First-principles data

Compound; Symmetry; Case; Theory; Remark; Result
NiSbSn; R-3m; -1% biaxial strain in the (0001) plane; r²SCAN; -; "density of states within about 0.2 eV of the Fermi level 0.497 states/eV per atom; energy relative to the unstrained cell 0.396 meV/atom; mean in-plane stress, positive in tension -0.274 GPa"
CsCl-type HfIr; -; -; r2SCAN+SOC; -; density of states within about 0.2 eV of the Fermi level 0.838 states/eV per atom
CeNi; Cmcm; -; r2SCAN+rVV10; -; "density of states within about 0.2 eV of the Fermi level 2.047 states/eV per atom; mean Fermi velocity 1.639 10⁵ m/s"
SbPSe; P4/nmm; -; SCAN+rVV10; doubtful; density of states within about 0.2 eV of the Fermi level 0.426 states/eV per atom
Zr₂Mn₆B; Fm3̄m; -; r²SCAN; -; "density of states within about 0.2 eV of the Fermi level 0.588 states/eV per atom; spin polarisation near the Fermi level -52.17 %; largest spin moment on one atom 2.695 μB"
AgCu2AlTe4; I-42m; -; r2SCAN+rVV10; -; density of states within about 0.2 eV of the Fermi level 0.622 states/eV per atom
A15 V₃Sn; -; -1.5% biaxial strain in the (111) plane, other dimensions held; rev-vdW-DF2; doubtful: the average over energy may be far from the value at the Fermi level itself, and can even change the other way; density of states within about 0.2 eV of the Fermi level 1.605 states/eV per atom
L12 Pt₃Ag; -; -; M11-L; doubtful: the k-mesh, or the interpolation on it, may be too coarse; density of states within about 0.2 eV of the Fermi level 0.819 states/eV per atom
Ta₇Ge; Pm3̄; on the lattice of V7Ge; MS-PBEl; -; density of states within about 0.2 eV of the Fermi level 0.756 states/eV per atom
Pu₂Pt₂In; P4/mbm; -; PBEsol+SOC; not the ground state; "density of states within about 0.2 eV of the Fermi level 2.503 states/eV per atom; largest spin moment on one atom 4.507 μB; largest orbital moment on one atom, in size 2.634 μB"
Hf2S2SeTe; Cm; at 4 GPa; rev-vdW-DF2; -; density of states within about 0.2 eV of the Fermi level 0.127 states/eV per atom
Mn₄Pt₂CuAg; C222; +3% biaxial strain in the (001) plane; AM05; -; "density of states within about 0.2 eV of the Fermi level 0.427 states/eV per atom; spin polarisation near the Fermi level -2.34 %; largest spin moment on one atom 3.528 μB"
Ti₄MoCo; Cmmm; -; SCAN+rVV10; -; density of states within about 0.2 eV of the Fermi level 1.357 states/eV per atom
PbCd2Se2Te; P3m1; -; LDA; -; density of states within about 0.2 eV of the Fermi level 0.100 states/eV per atom
Zr3TiAs4; P3m1; -; vdW-DF3-opt1; -; density of states within about 0.2 eV of the Fermi level 0.353 states/eV per atom
PdCuSn₄; P4/mmm; -; PBEsol; -; "density of states within about 0.2 eV of the Fermi level 0.372 states/eV per atom; shear modulus (Hill average) 17.59 GPa; Young's modulus (Hill average) 49.33 GPa; elastic constant C11 105.4 GPa; elastic constant C12 81.32 GPa; elastic constant C13 64.18 GPa"
Mn₇Ru; I4/mmm; -; MS-B86bl; -; "density of states within about 0.2 eV of the Fermi level 0.979 states/eV per atom; spin polarisation near the Fermi level -10.93 %; largest spin moment on one atom 2.816 μB"
HfPd4Zn; F-43m; -; PBEsol; -; "density of states within about 0.2 eV of the Fermi level 0.575 states/eV per atom; shear modulus (Hill average) 60.49 GPa; Young's modulus (Hill average) 163.0 GPa; elastic constant C11 233.9 GPa; elastic constant C12 149.7 GPa; elastic constant C44 77.15 GPa"
Au2InSn; R-3m; -; OFR2; doubtful: it relaxed to a cell whose proportions differ from the given one's by over 8%; "density of states within about 0.2 eV of the Fermi level 0.426 states/eV per atom; mean Fermi velocity 11.27 10⁵ m/s; energy relative to the Pmmn structure 66.65 meV/atom"
PdCu; R3̄m; -; PBEsol; -; "density of states within about 0.2 eV of the Fermi level 0.474 states/eV per atom; mean Fermi velocity 6.335 10⁵ m/s"
TaRuCu₄; F4̄3m; -; MS-B86bl; -; density of states within about 0.2 eV of the Fermi level 0.599 states/eV per atom
TaRu7; Fm-3m; -; optB86b-vdW; -; density of states within about 0.2 eV of the Fermi level 0.942 states/eV per atom
YLuTi₂O₆; P3̄m1; -; LDA; -; "density of states within about 0.2 eV of the Fermi level 0.601 states/eV per atom; largest spin moment on one atom 0.000 μB"
Mg₂ScAs₂; P3̄m1; -3% biaxial strain in the (10-10) plane; r2SCAN+D3(BJ)-ATM; -; "density of states within about 0.2 eV of the Fermi level 0.431 states/eV per atom; energy relative to the unstrained cell 15.34 meV/atom; mean in-plane stress, positive in tension -4.009 GPa"
VRh₇; P6̄m2; -; r2SCAN+rVV10; -; density of states within about 0.2 eV of the Fermi level 1.123 states/eV per atom
NiCo₆In; P4/mmm; -; PBEsol; -; "density of states within about 0.2 eV of the Fermi level 1.474 states/eV per atom; spin polarisation near the Fermi level -71.93 %; largest spin moment on one atom 1.694 μB; magnetocrystalline anisotropy (positive for an easy axis) 0.017 meV/atom; magnetocrystalline anisotropy per volume (positive for an easy axis) 0.235 MJ/m³; orbital moment of the most magnetic element 0.079 μB"
NiSbSe₄; C2/m; -; LDA; -; density of states within about 0.2 eV of the Fermi level 0.617 states/eV per atom
WAl₅; R32; -; LDA; -; density of states within about 0.2 eV of the Fermi level 0.257 states/eV per atom
Pt5Ag4; I4/mmm; -; PBEsol; -; density of states within about 0.2 eV of the Fermi level 0.648 states/eV per atom
ZrNbW; Imma; on the lattice of ZrVW; rev-vdW-DF2; -; density of states within about 0.2 eV of the Fermi level 0.879 states/eV per atom
Au₃Cu; Pmmn; -; r2SCAN+SOC; -; density of states within about 0.2 eV of the Fermi level 0.301 states/eV per atom
Ru₂CuAl₄; R3̄m; -; r²SCAN; -; density of states within about 0.2 eV of the Fermi level 0.249 states/eV per atom